Within hybrid DFT (HSE06), the Cd_Ga-V_Ga associate in GaN (remark: Cd_Ga–v_Ga(+1) can rearrange into a lower defect; the host may rearrange around Cd_Ga–v_Ga(+1); Cd_Ga–v_Ga can rearrange into a lower defect) is found to have a pairing energy (isolated defects minus complex) for (Cd_Ga–V_Ga)• from Cd_Ga× + V_Ga• of 1.65 eV. Within hybrid DFT (HSE06), Mg_La in tetragonal LaAgOTe (space group P4/nmm, No. 129) is found to have a (−1/0) charge transition level above the VBM of 0.03 eV and a (−1/0) charge transition level below the CBM of 2.37 eV. Within DFT (r2SCAN), the (001) surface plane of tetragonal ZrGeO4 (space group I41/a, No. 88) (2 O termination above ZrGe, from the bulk band edges) is found to have an IP of 7.95 eV. K_Ba in orthorhombic BaSiN2 (space group Cmce, No. 64) was studied in r2SCAN with HSE06 band edges (remark: further charges may be stable), where its (−1/0) charge transition level above the VBM equals 0.36 eV and its (−1/0) charge transition level below the CBM equals 3.76 eV.